DFT results

r2SCAN meta-GGA gives chromium ruthenium silicide (CrRu3Si2) [P4/mmm] an average volume of chromium atoms by Bader partitioning of 10.1 Å³, an average volume of ruthenium atoms by Bader partitioning of 15.8 Å³ and an average volume of silicon atoms by Bader partitioning of 9.4 Å³. r2SCAN meta-GGA predicts that intermetallic La3Ga2Al [P4/mmm] has an average volume of lanthanum atoms by Bader partitioning of 25.0 Å³, an average volume of gallium atoms by Bader partitioning of 29.0 Å³ and an average volume of aluminum atoms by Bader partitioning of 29.9 Å³. r2SCAN meta-GGA gives PSiZn [C2/m] an average volume of zinc atoms by Bader partitioning of 14.5 Å³, an average volume of silicon atoms by Bader partitioning of 18.0 Å³ and an average volume of phosphorus atoms by Bader partitioning of 24.8 Å³. r2SCAN meta-GGA predicts that Cs2LiY(BH4)6 [Fm-3] has an average volume of cesium atoms by Bader partitioning of 37.9 Å³, an average volume of lithium atoms by Bader partitioning of 4.1 Å³, an average volume of yttrium atoms by Bader partitioning of 13.1 Å³, an average volume of boron atoms by Bader partitioning of 3.4 Å³ and an average volume of hydrogen atoms by Bader partitioning of 9.5 Å³. r2SCAN meta-GGA predicts that Cs4Ag3SrF12 [Im-3m] has an average volume of cesium atoms by Bader partitioning of 32.4 Å³, an average volume of silver atoms by Bader partitioning of 14.7 Å³, an average volume of strontium atoms by Bader partitioning of 15.9 Å³ and an average volume of fluorine atoms by Bader partitioning of 14.9 Å³. r2SCAN meta-GGA gives radium strontium tantalum oxide (RaSrTa2O7) [Immm] an average volume of radium atoms by Bader partitioning of 28.6 Å³, an average volume of strontium atoms by Bader partitioning of 15.4 Å³, an average volume of tantalum atoms by Bader partitioning of 9.1 Å³ and an average volume of oxygen atoms by Bader partitioning of 14.4 Å³. r2SCAN+rVV10 gives scandium gallium telluride (ScGaTe3) [Pnma] an average volume of scandium atoms by Bader partitioning of 11.8 Å³, an average volume of gallium atoms by Bader partitioning of 17.6 Å³ and an average volume of tellurium atoms by Bader partitioning of 42.6 Å³. r2SCAN meta-GGA gives intermetallic V4CoIr5 [P4/mmm] an average volume of vanadium atoms by Bader partitioning of 9.1 Å³, an average volume of cobalt atoms by Bader partitioning of 9.9 Å³ and an average volume of iridium atoms by Bader partitioning of 17.8 Å³. r2SCAN meta-GGA gives indium molybdenum oxide (In2MoO6) [P4_2/mnm] an average volume of indium atoms by Bader partitioning of 11.5 Å³, an average volume of molybdenum atoms by Bader partitioning of 8.4 Å³ and an average volume of oxygen atoms by Bader partitioning of 13.2 Å³. r2SCAN+rVV10 predicts that cesium indium iodide (CsIn4I5) [C2/m] has an average volume of cesium atoms by Bader partitioning of 40.6 Å³, an average volume of indium atoms by Bader partitioning of 33.2 Å³ and an average volume of iodine atoms by Bader partitioning of 52.3 Å³. r2SCAN+rVV10 predicts that C16H26Cl4N2O8Pt [P-1] has an average volume of nitrogen atoms by Bader partitioning of 8.4 Å³, an average volume of hydrogen atoms by Bader partitioning of 4.4 Å³, an average volume of platinum atoms by Bader partitioning of 21.0 Å³, an average volume of carbon atoms by Bader partitioning of 8.5 Å³, an average volume of oxygen atoms by Bader partitioning of 17.3 Å³ and an average volume of chlorine atoms by Bader partitioning of 27.6 Å³. r2SCAN meta-GGA gives BaSrSn6 [R-3m] an average volume of barium atoms by Bader partitioning of 27.4 Å³, an average volume of strontium atoms by Bader partitioning of 20.8 Å³ and an average volume of tin atoms by Bader partitioning of 33.0 Å³.